Computed values

At the r²SCAN+rVV10 level, a neutral S atom on Ge's site in clean (111) surface of germanium in its 2×2 adatom reconstruction (A = 1.66 nm² per surface cell) (remark: this method missed its lab check) shows a segregation energy from the sixth atomic layer to the top atomic layer (a threefold site) (negative if favourable) of -2.04 eV and a segregation energy from the sixth atomic layer to the third atomic layer (negative if favourable) of -1.18 eV.